| Formula | Symmetry | System | Method | Remark | Result | experimental value |
|---|---|---|---|---|---|---|
| Zn2ZrTiO6 | C2/m | biaxially strained by +2% in the (001) plane | DFT (PBE) | - | cell volume per atom 13.1 Å3/atom | - |
| GeSiO4 | P-6m2 | - | PBE0 | - | calculated E_gap 7.00 eV | - |
| ZrTiN2 | P3m1 | +1% biaxial strain in the (0001) plane | DFT-LDA | - | density of states within about 0.4 eV of the Fermi energy 0.367 states/eV per atom; strain energy 3.005 meV atom⁻¹; ⟨σ∥⟩ (tension positive) 4.539 GPa | - |
| cubic perovskite SrNbO3 | Pm-3m | - | vdW-DF-cx | doubtful | density of states within about 0.2 eV of the Fermi energy 0.234 states/eV per atom | - |
| V4CN3 | Pmmm | - | DFT-LDA | - | density of states within about 0.2 eV of the Fermi energy 0.736 states/eV per atom | - |
| PbSnO3 | Amm2 | - | DFT (r2SCAN) | doubtful | reciprocal of the direction-averaged inverse hole effective mass 0.997 mₑ | - |
| Al2Cu | P-3m1 | +2.4% biaxial strain in the (0001) plane, other dimensions held | DFT (PBE) | - | calculated E_gap 0.00 eV | unstrained Al2Cu (Al2Cu type, I4/mcm): band gap 0 eV (a metal, no gap) |
| CdPbSeTe | P3m1 | - | RPBE | - | cell volume per atom 41.1 Å3/atom | - |
| NaCl | - | - | HSE06@PBE | - | calculated Eg (direct) 6.494 eV | band gap 8.6 eV (NaCl structure) |
| TiGeSiO6 | P2 | biaxially strained by -3% in the (001) plane | DFT (r2SCAN) | - | distance from Si to its farthest first-shell neighbor 1.614 Å; strain perpendicular to the (001) plane 3.456 % | - |
| Si2GeSn | Pm | +4.5% biaxial strain in the (010) plane, other dimensions held | DFT (r2SCAN) | - | calculated E_gap 0.00 eV | - |
| Ga-jadeite (NaGaSi2O6) | - | +2.25% uniaxial strain parallel to [010] | DFT-LDA | - | calculated E_gap 3.87 eV | - |